{"compound": "FeScSe3", "space_group": "Fmm2", "method": "r2SCAN+rVV10", "volumetric mass density [g/cm^3]": 4.68, "formation energy with respect to competing phases [meV atom⁻¹]": 52, "atomization energy per atom [eV atom⁻¹]": 4.57}
{"compound": "Sr3NiO5", "space_group": "I4/mmm", "method": "r2SCAN+U", "mean atomic volume [Å^3/atom]": 17}
{"compound": "RbPO3", "space_group": "P1", "method": "an optimally tuned hybrid (PBE-based)", "tuned SR EXX fraction [%]": 38.1, "quadratic spread of the Wannier function used to tune the functional [Å²]": 1.10}
{"compound": "BaMo2O6", "space_group": "C2/m", "method": "r2SCAN", "E_form [eV atom⁻¹]": -2.5}
{"compound": "LaHfSbO6", "space_group": "C2/c", "method": "r2SCAN+rVV10", "volumetric mass density [g/cm^3]": 7.02, "formation energy with respect to competing phases [meV atom⁻¹]": 78, "atomization energy per atom [eV atom⁻¹]": 6.39}
{"compound": "Cs2KOsO6", "space_group": "Fmm2", "method": "r2SCAN", "calculated band gap volume deformation potential [eV]": 1.43, "pressure coefficient of the energy gap (dE_g/dp) [meV per GPa]": -37.8, "calculated change in the minimum direct gap per unit volumetric strain [eV]": 0.73, "relative increase in magnetic moments upon 1% volume expansion [%]": 0.01}
{"compound": "Ca4V3O7", "space_group": "R-3", "method": "HSE06", "E_form [eV atom⁻¹]": -2.8}
{"compound": "LaCr3", "space_group": "I4/mmm", "method": "r2SCAN", "calculated bandgap energy [eV]": 0.0}
{"compound": "YMnAlSi2", "space_group": "P-3m1", "method": "r2SCAN", "E_form [eV atom⁻¹]": -0.4}
{"compound": "Fe5Sn", "space_group": "P-3m1", "method": "r2SCAN", "mean atomic volume [Å^3/atom]": 13}
{"compound": "MgNiFeRuO6", "space_group": "R3", "method": "r2SCAN", "stabilisation energy of the lowest-energy order found (collinear or non-collinear) with respect to the candidate's own magnetic order [meV per magnetic atom]": 2.6, "energy gain of noncollinear order at fixed geometry [meV per magnetic atom]": 1.7, "relative spin angle θ for the closest neighbors that are not collinear [degrees]": 79, "noncollinear (NCL) energy gain ΔE vs. the lowest collinear (CL) state [meV per magnetic atom]": 2.6, "E(lowest coplanar or collinear) − E(noncoplanar) [meV per magnetic atom]": 0.6, "energy of the FM state above the lowest magnetic order (collinear or noncollinear) [meV per magnetic atom]": 149}
{"compound": "CoMn2S3", "space_group": "R-3m", "method": "r2SCAN+rVV10", "volumetric mass density [g/cm^3]": 4.55, "formation energy with respect to competing phases [meV atom⁻¹]": 62, "atomization energy per atom [eV atom⁻¹]": 4.36}
{"compound": "Be2Si", "space_group": "Fm-3m", "method": "r2SCAN", "shear elastic modulus [GPa]": 59.8, "Young's modulus (Y) [GPa]": 150}
{"compound": "ZrFe3Co8Al4", "space_group": "P4/mmm", "method": "r2SCAN", "highest magnetic moment on any atom [Bohr magnetons]": 2.97, "net magnetization [T]": 0.98, "absolute DOS spin polarization at E_F [%]": 91, "magnetic energy difference ΔE = E_other − E_FM (lowest-energy other order) [meV per magnetic atom]": 5}
{"compound": "Al2RuVO6", "space_group": "R32", "method": "r2SCAN+U", "E_form [eV atom⁻¹]": -2.5}
{"compound": "Cs4Li2Cu4CoAlF24", "space_group": "P2/m", "method": "r2SCAN+U", "remark": "the magnetic order is undecided", "highest magnetic moment on any atom [Bohr magnetons]": 3.06, "net magnetization [T]": 0.09, "magnetic energy difference ΔE = E_other − E_FM (lowest-energy other order) [meV per magnetic atom]": -59}
{"compound": "Sc3CrC4", "space_group": "Immm", "method": "r2SCAN", "E_form [eV atom⁻¹]": -0.6}
{"compound": "Fe2TiO4 (iron orthotitanate)", "space_group": "C2/m", "method": "HSE06", "calculated minimum direct energy gap [eV]": 2.46, "volumetric mass density [g/cm^3]": 4.81, "formation energy with respect to competing phases [meV atom⁻¹]": 12, "experimental value": "Fe2TiO4 (Fd-3m): band gap = 2.12 eV; Fe2TiO4 (ulvöspinel, Fd-3m): density = 4.78 g/cm³ (specific gravity of mineral)"}
{"compound": "Cd4BeO5", "space_group": "I41/amd", "method": "r2SCAN", "calculated minimum direct energy gap [eV]": 0.12}
{"compound": "HfTeSe4", "space_group": "Cmc21", "method": "r2SCAN+rVV10", "magnetic moment [μB per atom]": 0.0}
{"compound": "Mg2IrO4", "space_group": "C2/m", "method": "r2SCAN", "volumetric mass density [g/cm^3]": 7.25, "formation energy with respect to competing phases [meV atom⁻¹]": 47, "atomization energy per atom [eV atom⁻¹]": 5.19, "DOS at the Fermi level [per eV per atom]": 0.22}
{"compound": "double perovskite Cs2InSbCl6", "method": "HSEsol", "calculated minimum direct energy gap [eV]": 0.90, "calculated E_g^SOC [eV]": 0.52, "volumetric mass density [g/cm^3]": 3.47, "formation energy with respect to competing phases [meV atom⁻¹]": 131}
{"compound": "Cr2CN", "space_group": "P63/mmc", "method": "r2SCAN", "mean atomic volume [Å^3/atom]": 9}
{"compound": "VCo3Pd2", "space_group": "C2/m", "method": "r2SCAN", "E_form [eV atom⁻¹]": -0.1}
{"compound": "Zr2CO6", "space_group": "P-1", "method": "r2SCAN+rVV10", "mean atomic volume [Å^3/atom]": 12}
{"compound": "Sc3Zr3Si2P4S24Cl", "space_group": "P1", "method": "r2SCAN", "bulk elastic modulus [GPa]": 12}
{"compound": "Ag2GeO3 (silver metagermanate)", "space_group": "Cmc21", "method": "DD-r2SCANH with spin-orbit coupling", "calculated bandgap energy [eV]": 1.6, "experimental value": "Ag2GeO3 (phase not stated): band gap = 1.8 eV"}
{"compound": "LaMnAsTe", "space_group": "Pmmn", "method": "derived from the RPA on the spins' coupling (on r2SCAN+U's orbitals)", "RPA stabilisation of the most favourable antiparallel state with respect to the ferromagnet [meV per magnetic atom]": 248}
{"compound": "LaMn3V4O12", "space_group": "Im-3", "method": "r2SCAN+U fit to orders, Monte Carlo", "Curie temperature from energy mapping [K]": 312}
{"compound": "Rb2NiSe3", "space_group": "C2/m", "method": "r2SCAN", "E_form [eV atom⁻¹]": -0.8}
{"compound": "AlNbMoO7", "space_group": "P-3m1", "method": "r2SCAN+rVV10", "volumetric mass density [g/cm^3]": 4.03, "formation energy with respect to competing phases [meV atom⁻¹]": 196, "atomization energy per atom [eV atom⁻¹]": 6.17}
{"compound": "SrCuZnF7", "space_group": "Imma", "method": "r2SCAN", "volumetric mass density [g/cm^3]": 4.22, "formation energy with respect to competing phases [meV atom⁻¹]": 14, "atomization energy per atom [eV atom⁻¹]": 4.03}